formula  space group  system  functional  remark  result
amorphous InGaZnO₄ with a low mass density of 4.75 g cm⁻³  -  Ga atom (bonded to 4 O; 3.96 Å from the defect) at an O vacancy holding two H (charge +2; as one H on metal and a hydroxyl; the missing O was bonded to 2 In and 1 Zn; nearest metals In at 2.0 Å, Zn at 2.5 Å, Zn at 2.8 Å, Zn at 3.7 Å and Ga at 4.0 Å)  HSE06 on r2SCAN geometries  such values missed their lab check; a learned potential made the glass; includes a lasting rearrangement of the glass; the sign means little, as η is near 1  ⁷¹Ga C_Q 22.7 MHz
nitrogen incorporated in place of oxygen in an amorphous oxide of In, Ga and Zn in the atomic ratio 5:1:6  -  O site with original O–In bond lengths of 1.99, 2.19, 2.20 and 2.24 Å, E_F at the CBM, referenced to ½N₂ and ½O₂  DD-PBE0  a learned potential made the glass; not checked against measurements, and a related check on crystals missed; a single hole may be bound too weakly; one site in one model  energy required to form the defect in charge state 0 4.86 eV
H impurity at the (213̄1) twin boundary of hcp Ru  -  area per solute atom of 0.93 nm²  PBEsol  only its sign in r2SCAN was checked against measurements  free-surface minus interface segregation energy per solute atom (Rice-Wang, negative = embrittling), with the solute at its as-cleaved surface site -0.47 eV
gas-phase reaction BF3(thf) → BF3 + THF  -  thf: tetrahydrofuran  a collision-limit estimate on ωB97M(2)//PBE0-D3(BJ)  not checked against measurements  log₁₀ of the upper-bound high-pressure-limit rate coefficient in s⁻¹ at 200 °C 10.6; log₁₀ of the upper-bound high-pressure-limit rate coefficient in s⁻¹ at 300 °C 11.9; log₁₀ of the upper-bound high-pressure-limit rate coefficient in s⁻¹ at 400 °C 12.8
alpha-Al₂O₃  R3̄c  complex of a H interstitial and O-site Cl, ground-state structure at each charge state q  r2SCAN  not checked against measurements  defect relaxation volume in charge state +2 at E_F = E_VBM 16.9 Å³; ΔV_rel (q = +2, E_F = E_C) 32.9 Å³; change in formation energy per unit tensile biaxial strain in the (001) plane for charge state +2 with the Fermi level at the valence band maximum -176 meV/%; dE_f/dε for uniaxial stress ∥ [100] (ε > 0 in tension, q = +2, E_F = E_VBM, min. over orientations) -102 meV/%; max ∂E_form/∂ε for [100] uniaxial stress, tension positive, maximum taken over orientations, charge state q = +2, ε_F = VBM -39 meV/%
monoclinic ZrO₂  P2₁/c  Zr-site Re, μ_tot(q = -1) = 2 μB, μ_tot(q = -2) = 1 μB, q = -2 in a metastable atomic configuration  HSE06  one charge is never the lowest (negative U); from an extrapolated curve; such values missed their lab check  energy released on relaxing charge state -2 from the equilibrium geometry of charge state -1 to its own 1.07 eV; Huang–Rhys factor in charge state -2, starting from the geometry of charge state -1 46
a-InGaZnO (In:Ga:Zn = 1:4:1)  -  O atom (bonded to 1 In and 2 Ga at 1.85 to 2.08 Å) (the lower in coupling of 2 such), pristine, quenched model 2  r2SCAN with semicore states  such values missed their lab check; a learned potential made the glass  ¹⁷O QCC (C_Q) 5.87 MHz
amorphous SiO2 with 4.1 OH per nm²  -  etch step (*O)2SiF2 + H2O(g) → (*O)SiF2(OH) + *OH (H2O breaking the Si-O back bond; once the site has reacted with 1 HF), at a site where one Si atom starts bonded to F at 1.57, F at 1.58, O at 1.59, O at 1.61 Å, 1.45 nm² cell  RPBE//r2SCAN+rVV10  r2SCAN+rVV10 missed its lab check on barriers; one patch of a glass that a learned potential made; one site of one small amorphous model; the surface is metastable, as it has a lower form  activation energy from the adsorbed state 1.44 eV; TS energy relative to separated reactants 1.11 eV; activation energy of the reverse reaction 0.80 eV
bare TiN(100) versus amorphous SiO2 with 4.1 OH per nm²  -  initial uptake of RuO4 after the inhibitor trichloro(propyl)silane (100 Pa; a layer with a one-molecule gap in each cell wherever it stays), precursor at 10 Pa  transition-state theory on optB88-vdW//r2SCAN+rVV10 (no better than guessing on published processes)  r2SCAN+rVV10 missed its lab check on sticking probabilities; first steps on ideal surfaces, not a film's selectivity; one patch of a glass that a learned potential made; the limits are for a further step that takes 1 s or no time; the slab has a lower form; this approach missed its lab check on selectivity; uptake on TiN(100) may be too high  lower bound of log10 of the TiN(100)-to-SiO₂ uptake-rate ratio at 150 °C 10.1; lower bound of log10 of the TiN(100)-to-SiO₂ uptake-rate ratio at 250 °C 9.0; lower bound of log10 of the TiN(100)-to-SiO₂ uptake-rate ratio at 350 °C 8.2; log10(r_TiN(100)/r_SiO₂) upper bound (150 °C) 22.2; log10(r_TiN(100)/r_SiO₂) upper bound (250 °C) 21.1; log10(r_TiN(100)/r_SiO₂) upper bound (350 °C) 20.3
gas-phase protolysis Ni(CH2CHCH2)Cp + HI → NiCpI + CH3CHCH2  -  -  ωB97M-V//ωB97X-D3(BJ)  -  Eckart tunnelling correction κ (triplet path, highest transition state, 100 °C) 1; Eckart tunnelling correction κ (triplet path, highest transition state, 200 °C) 1; Eckart tunnelling correction κ (triplet path, highest transition state, 300 °C) 1; Eckart tunnelling correction κ (triplet path, highest transition state, 400 °C) 1
diamond cubic Si  -  complex of an O interstitial and Se on a lattice site, charge 0, atom: Se with 4 Si at 2.43 to 2.62 Å and 1 O at 2.91 Å, part of the defect  PBEsol ΔSCF on r2SCAN geometries  such values missed their lab check, which had only other elements; one k-point can split like atoms by about 0.3 eV; less sure, as charge may have moved towards the hole  Se 3d XPS chemical shift vs. Se on the Si site (q = 0) -0.04 eV
formation of the RuO₂H⁺/H⁻ ion pair (cation rearranged) in electron collisions with free RuO₂H₂ molecules  -  -  ωB97M-V//ωB97X-D3(BJ)  not checked against measurements; unsure, as CCSD(T) disagrees  minimum energy thermochemically required for the reaction at 0 K 10.86 eV